Calculated properties

Crystal & Space group & System & Functional & Remark & Distance from H to C (the nearest C among the neighbors of H and of its starting site) [Å] & Stretching force constant between H and C (the nearest C among the neighbors of H and of its starting site) [eV/Å²] & Distance from H to C (the 2nd nearest C among the neighbors of H and of its starting site) [Å] & Stretching force constant between H and C (the 2nd nearest C among the neighbors of H and of its starting site) [eV/Å²] & Distance from H to C (the 3rd nearest C among the neighbors of H and of its starting site) [Å] & Stretching force constant between H and C (the 3rd nearest C among the neighbors of H and of its starting site) [eV/Å²] \\
\hline
carbon (C) & Fd$\bar{3}$m, no. 227 & substitutional H atom, neutral, off-center H, 1 unpaired electron & PBEsol & its small supercell probably lowers the symmetry; from a small supercell, whose images affect the defect strongly & 1.08 & 29.4 & 1.93 & 1.3 & 1.95 & 0.8 \\